First-principles data

compound  symmetry  method  near-Fermi-level density of states (DOS, window half-width ≈ 0.2 eV) [states/eV per atom]  average Fermi velocity [10⁵ m/s]
Ge2Si  Fm-3m  r²SCAN  0.463  12.71